[PBEsol] Ag4Cu3 (R-3m), V_Ag^0 center (next to 9 Ag and 3 Cu), simulation box of 28 atoms: near-Fermi-level density of states (DOS, window half-width ≈ 0.4 eV) = 0.284 states/eV per atom
[r²SCAN] Cu4Y (I4/mmm), Lu_Y center, Lu doping level: 16.7%: near-Fermi-level density of states (DOS, window half-width ≈ 0.4 eV) = 0.432 states/eV per atom
[r2SCAN+D3(BJ)] La2ZnGe (Fm-3m): near-Fermi-level density of states (DOS, window half-width ≈ 0.4 eV) = 0.652 states/eV per atom
[optPBE-vdW] alpha-Ti (P63/mmc), Al_Ti center, 1-in-36 replacement: near-Fermi-level density of states (DOS, window half-width ≈ 0.4 eV) = 1.299 states/eV per atom